Computed values

We ran DFT-PBEsol on CsMg4SbBi2 (P4/mmm) and found that its bulk modulus is 23 GPa.
When BaMg3C4N8 (No. 166) is calculated with DFT-PBEsol, the bulk modulus is 82 GPa.
When M'-LuTaO4 (No. 13) is calculated with DFT-PBEsol, the bulk modulus is 148 GPa.
We ran DFT-PBEsol on ScSbO4 (P2/c) and found that its bulk modulus is 172 GPa.
We ran DFT-PBEsol on FePtNi (I4mm) and found that its bulk modulus is 232 GPa.
When niobium ruthenium silicide (NbRu3Si2) (No. 123) is calculated with DFT-PBEsol, the bulk modulus is 269 GPa.
When Hf3S4Se2 (No. 157) is calculated with rVV10, the bulk modulus is 38 GPa.
We ran PET-OMat-S (machine-learned potential) on lead silicide (Pb2Si3) (No. 12) and found that its bulk modulus is 49 GPa.
When intermetallic TaPtAl (No. 216) is calculated with DFT-PBEsol, the bulk modulus is 189 GPa.
We ran DFT-HSE06 on intermetallic LaYPdZn (No. 216) and found that its bulk modulus is 67 GPa.
When TiPtNi2 (P4/mmm) is calculated with DFT-HSE06, the bulk modulus is 229 GPa.
We ran SevenNet-0 (machine-learned potential) on intermetallic WCuAl (No. 69) (remark: doubtful: it relaxed to a cell whose proportions differ from the given one's by over 8%) and found that its bulk modulus is 191 GPa.